trigonal Ni-Ag-In compound NiAgIn (P3m1) (same cell size and shape as NiCuIn) was studied in r2SCAN, where its density of electronic states g(E) within roughly 0.4 eV on either side of the Fermi level equals 0.441 states/eV per atom. Within PBE, BaSrRuTiO6 (I-4m2) is found to have a density of electronic states g(E) within roughly 0.4 eV on either side of the Fermi level of 0.286 states/eV per atom, a spin polarisation in the vicinity of the Fermi level of -52.98 % and a largest local spin magnetic moment μ_spin of 1.061 μB.